DFT results

compound	system	functional	remark	result
HfO2 on SiO2/Si(001)	O atom (bonded to 2 Si at 1.64 Å with an angle of 164°; 2.4 Å into the amorphous SiO2 from the Si/SiO2 interface at the channel's upper face) in a stack	HSE06 ΔSCF	atoms' shifts narrowly missed their lab check; one small model of the interface	core-level O 1s binding-energy shift (relative to the mean line inside the amorphous SiO2 on the channel's upper face) 0.09 eV
magnesium oxide MgO	magnesium-site vacancy (V_{Mg}), charge -2, atom: O with 5 Mg at 1.98 to 2.05 Å, 2.2 Å from the defect	PBEsol ΔSCF on r2SCAN geometries	such values missed their lab check	core-level O 1s binding-energy shift (relative to the perfect crystal) -1.43 eV
SiO2 film on the Si(001) substrate in model 2	O atom (bonded to 2 Si at 1.59 to 1.84 Å with an angle of 90°; 0.0 Å from the defect's centre; 2.6 Å into the amorphous SiO2 from the interface) at an O dangling bond (backed by one Si) (charge -1; 2.6 Å into the amorphous SiO2 from the interface) in a stack	r2SCAN ΔSCF on HSE06 geometries	atoms' shifts narrowly missed their lab check; one small model of the interface	core-level O 1s binding-energy shift (relative to the same atom without the defect) -3.08 eV
(-111)-oriented monoclinic ZrO2 after surface hydroxylation (4.5 × 10¹⁴ OH/cm² in bridging sites)	O atom (in C3H5O2; bonded to C, and to Zr of the surface) of reacted EtCOOH (split into C3H5O2 (on Zr) and H (on O)), surface concentration Γ = 0.75 nm⁻²	r2SCAN ΔSCF on r2SCAN+rVV10 geometries	not checked against measurements; other products may be lower	core-level O 1s binding-energy shift (relative to O bonded to C in gaseous EtCOOH) -1.90 eV; initial-state part of the O 1s shift (relative to O bonded to C in gaseous EtCOOH) -0.02 eV; final-state (screening) part of the O 1s shift (relative to O bonded to C in gaseous EtCOOH) -1.88 eV
amorphous InGaZnO4 (cooled at 270 K/ps)	O atom (neighbours Zn at 1.90 Å (which has 4 O), Zn at 1.97 Å (4 O), Zn at 2.01 Å (4 O), In at 2.27 Å (6 O)), defect-free, quenched sample 3	LAK ΔSCF on r2SCAN geometries	not checked against measurements; a learned potential made the glass	core-level O 1s binding-energy shift (relative to its element's mean in the defect-free film) 0.20 eV
amorphous Ga2O3	O atom (neighbours Ga at 1.84 Å (which has 4 O), Ga at 1.87 Å (4 O), Ga at 2.01 Å (5 O)), defect-free, quenched sample 4	LAK ΔSCF on r2SCAN geometries	not checked against measurements; a learned potential made the glass	core-level O 1s binding-energy shift (relative to its element's mean in the defect-free film) 0.15 eV
metal-insulator-metal stack (amorphous HfO2, TiN(001) electrodes, O excess of 5.2 atoms/nm²)	O atom (bonded to 1 Al at 1.90 Å, 1 Ti at 1.92 Å and 1 Hf at 2.09 Å; bonded to the added Al; 1.5 Å into the amorphous HfO2 from the electrode's outer plane) at Al on N's site (0.7 Å outside the electrode's outer plane) in a stack	r2SCAN ΔSCF	atoms' shifts narrowly missed their lab check; one small model of the interface; the stack has a lower, rebuilt form; includes a wider rearrangement of the stack; atoms move off their sites; the shift's zero is unsure by a few tenths of an eV	core-level O 1s binding-energy shift (relative to the mean line 3 to 5.5 Å from the metal in the amorphous HfO2 without the defect) 0.18 eV
zinc oxide ZnO	zinc-site vacancy (V_{Zn}), charge -2, atom: O with 3 Zn at 1.88 to 1.89 Å, 2.2 Å from the defect	r2SCAN ΔSCF	such values missed their lab check	core-level O 1s binding-energy shift (relative to the perfect crystal) -1.84 eV; initial-state part of the O 1s shift (relative to the perfect crystal) -1.90 eV; final-state (screening) part of the O 1s shift (relative to the perfect crystal) 0.06 eV
amorphous indium zinc oxide with an atomic In:Zn ratio of 1:1	O atom (of a hydroxyl; neighbours Zn at 2.11 Å (which has 5 O), In at 2.19 Å (6 O), In at 2.40 Å (6 O); H at 0.972 Å; 0.97 Å from the defect) at interstitial H (charge -1; as a hydroxyl; nearest metals Zn at 2.2 Å, Zn at 2.4 Å, In at 2.6 Å, In at 2.6 Å and In at 2.7 Å)	r2SCAN ΔSCF	a learned potential made the glass; metals trap two of the electrons, and in HSE06 such forms are almost never as stable as charge +1; includes a lasting rearrangement of the glass; without the cell's charged background, about 0.2 eV higher per unit of positive charge	core-level O 1s binding-energy shift (relative to its element's mean in the defect-free film) 0.46 eV
Si(100)-(2×1), with one Cl on each dimer atom	O atom (in Cl2MoO2; bonded to Mo, and to Si of the surface) of reacted MoO2Cl2 (turned into Cl3MoO2 (with Cl from the slab, on Si)), coverage 0.85 per nm²	HSE06 ΔSCF on r2SCAN+rVV10 geometries	not checked against measurements; other products may be lower; less sure, as electrons probably drifted into a level that the hole pulls down	core-level O 1s binding-energy shift (relative to O bonded to Mo in gaseous MoO2Cl2) -1.73 eV
clean Ir(111)	O atom (in C6H5CoO; bonded to C) of the adsorbed product of the step CoCp(CO)2 → Co(C5H5)(CO)* + CO*, surface concentration Γ = 0.98 nm⁻²	PBEsol ΔSCF on r2SCAN+rVV10 geometries	not checked against measurements; the product may have lower forms	core-level O 1s binding-energy shift (relative to O bonded to C in gaseous CoCp(CO)2, after adding the adsorbate-free surface's work function) -2.44 eV
SiO2/Si0.5Ge0.5(001) strained to Si	O atom (bonded to 2 Si at 1.61 Å with an angle of 144°; 5.7 Å into the amorphous SiO2 from the interface) in a stack	PBEsol ΔSCF on HSE06 geometries	atoms' shifts narrowly missed their lab check; one small model of the interface; the alloy is an ordered stand-in	core-level O 1s binding-energy shift (relative to the mean line inside the amorphous SiO2) 0.00 eV; initial-state part of the O 1s shift (relative to the mean line inside the amorphous SiO2) -0.06 eV; final-state (screening) part of the O 1s shift (relative to the mean line inside the amorphous SiO2) 0.06 eV
Al2O3 on In-terminated InP(001)	O atom (bonded to 2 Al at 1.81 to 1.85 Å and 1 In at 2.14 Å; 0.7 Å into the amorphous Al2O3 from the interface) in a stack	PBEsol ΔSCF on HSE06 geometries	atoms' shifts narrowly missed their lab check; one small model of the interface	core-level O 1s binding-energy shift (relative to the mean line inside the amorphous Al2O3) -0.42 eV; initial-state part of the O 1s shift (relative to the mean line inside the amorphous Al2O3) 0.36 eV; final-state (screening) part of the O 1s shift (relative to the mean line inside the amorphous Al2O3) -0.78 eV
amorphous In-Ga-Zn-O (In:Ga:Zn = 1:3:2)	O atom (neighbours Ga at 1.83 Å (which has 4 O), Zn at 1.95 Å (4 O), Zn at 1.95 Å (4 O)), defect-free, melt-quenched sample 5	r2SCAN ΔSCF	not checked against measurements; a learned potential made the glass	core-level O 1s binding-energy shift (relative to its element's mean in the defect-free film) -0.35 eV
monoclinic HfO2(010) between Mo(110) electrodes	O atom (bonded to 4 Hf at 2.08 to 2.17 Å; 4.1 Å into the monoclinic HfO2(010) from the electrode's outer plane) in a stack	r2SCAN ΔSCF	atoms' shifts narrowly missed their lab check; one small model of the interface; the shift's zero is unsure by a few tenths of an eV	core-level O 1s binding-energy shift (relative to the mean line 3 to 5.5 Å from the metal in the monoclinic HfO2(010)) 0.39 eV
SiO2/Si0.75Ge0.25(110) strained to Si	O atom (bonded to 2 Si at 1.61 to 1.64 Å with an angle of 137°; 2.6 Å from the defect's centre; 5.4 Å into the amorphous SiO2 from the interface) at an O vacancy (charge 0; 4.7 Å into the amorphous SiO2 from the interface) in a stack	r2SCAN ΔSCF on HSE06 geometries	atoms' shifts narrowly missed their lab check; one small model of the interface	core-level O 1s binding-energy shift (relative to the mean line inside the amorphous SiO2 without the defect) -0.11 eV
(101)-oriented α-cristobalite SiO2 with a single-silanol surface concentration of 4.9 × 10¹⁴ cm⁻²	O atom (in Cl3H3HfO4Ta; bonded to Ta and Hf; accepting an H bond from O) of the adsorbed product of the step Ta-O-H* + HfCl4 → Ta-O-HfCl3* + HCl (earlier: TaCl5 binds at O-H and loses Cl as HCl, then H2O replaces the grafted group's Cl with OH, releasing HCl (four times)), surface concentration Γ = 0.61 nm⁻²	r2SCAN ΔSCF on r2SCAN+rVV10 geometries	not checked against measurements; the product may have lower forms	core-level O 1s binding-energy shift (relative to O bonded to 2 H in gaseous H2O) -3.47 eV; initial-state part of the O 1s shift (relative to O bonded to 2 H in gaseous H2O) 0.24 eV; final-state (screening) part of the O 1s shift (relative to O bonded to 2 H in gaseous H2O) -3.71 eV
amorphous Al2O3 film on amorphous SiO2	O atom (bonded to 4 Al at 1.75 to 2.28 Å; 2.1 Å from the defect's centre; 5.5 Å into the amorphous Al2O3 from the interface) at an O vacancy (charge +2; 4.4 Å into the amorphous Al2O3 from the interface) in a stack	r2SCAN ΔSCF on HSE06 geometries	atoms' shifts narrowly missed their lab check; one small model of the interface; includes a wider rearrangement of the stack; not converged with the cell's size	core-level O 1s binding-energy shift (relative to the same atom without the defect) 1.05 eV
clean Mo(110)	O atom (bonded to 3 Mo of the surface) of reacted MeSO3H (split into CH3OS (on Mo), O (on Mo) and OH (on Mo)), surface concentration Γ = 0.89 nm⁻²	PBEsol ΔSCF on r2SCAN+rVV10 geometries	not checked against measurements; other products may be lower	core-level O 1s binding-energy shift (relative to O bonded to S in gaseous MeSO3H, after adding the adsorbate-free surface's work function) -3.31 eV
amorphous In-Ga-Zn-O (In:Ga:Zn = 2:1:2)	O atom (neighbours Ga at 1.80 Å (which has 4 O), Zn at 2.04 Å (5 O), In at 2.07 Å (6 O); 2.8 Å from the defect) at interstitial H (charge -1; as H on metal; nearest metals Zn at 1.7 Å, In at 1.8 Å, In at 2.4 Å, In at 3.1 Å and Zn at 3.6 Å)	LAK ΔSCF on r2SCAN geometries	not checked against measurements; a learned potential made the glass; usually not the lowest form at this charge; without the cell's charged background, about 0.2 eV higher per unit of positive charge	core-level O 1s binding-energy shift (relative to its element's mean in the defect-free film) -0.86 eV
m-HfO2(001) on a-SiO2	O atom (bonded to 1 Si at 1.60 Å and 1 Hf at 1.96 Å with an angle of 131°; 5.5 Å from the defect's centre; 0.6 Å into the amorphous SiO2 from the interface) at interstitial H (charge -1; 0.8 Å into the amorphous SiO2 from the interface) in a stack	HSE06 ΔSCF	atoms' shifts narrowly missed their lab check; one small model of the interface	core-level O 1s binding-energy shift (relative to the same atom without the defect) -0.23 eV
orthorhombic Hf0.5Zr0.5O2 between W(001) electrodes with 6.0 more O per nm²	O atom (bonded to 1 Al at 1.82 Å, 1 W at 2.13 Å and 1 Zr at 2.18 Å; bonded to the added Al; 2.0 Å into the orthorhombic Hf0.5Zr0.5O2 from the electrode's outer plane that the polarization points towards) at Al on Zr's site (3.1 Å into the orthorhombic Hf0.5Zr0.5O2 from the electrode's outer plane that the polarization points towards) in a stack	PBEsol ΔSCF on r2SCAN geometries	atoms' shifts narrowly missed their lab check; one small model of the interface; the stack has a lower, rebuilt form	core-level O 1s binding-energy shift (relative to the same atom without the defect) -0.18 eV; initial-state part of the O 1s shift (relative to the same atom without the defect) -0.38 eV; final-state (screening) part of the O 1s shift (relative to the same atom without the defect) 0.20 eV
Al2O3 on Al0.25Ga0.75N(0001)	O atom (bonded to 3 Al at 1.74 to 1.93 Å; 3.1 Å from the defect's centre; 1.2 Å into the amorphous Al2O3 from the interface at the N face (000-1) of Al0.25Ga0.75N) at an O vacancy with added 2 F (charge 0; 1.2 Å into the amorphous Al2O3 from the interface at the N face (000-1) of Al0.25Ga0.75N) in a stack	HSE06 ΔSCF	atoms' shifts narrowly missed their lab check; one small model of the interface; the glass has partly ordered	core-level O 1s binding-energy shift (relative to the same atom without the defect) -0.59 eV
amorphous In-Ga-Zn-O (In:Ga:Zn = 2:2:1)	O atom (of a hydroxyl; neighbours Ga at 1.93 Å (which has 4 O), Zn at 2.05 Å (4 O), In at 2.24 Å (6 O); H at 0.980 Å; 0.98 Å from the defect) at interstitial H (charge +1; as a hydroxyl; nearest metals Ga at 2.4 Å, Zn at 2.6 Å, In at 2.7 Å, Ga at 2.8 Å and In at 2.9 Å)	r2SCAN ΔSCF	a learned potential made the glass; without the cell's charged background, about 0.2 eV higher per unit of positive charge	core-level O 1s binding-energy shift (relative to its element's mean in the defect-free film) 1.98 eV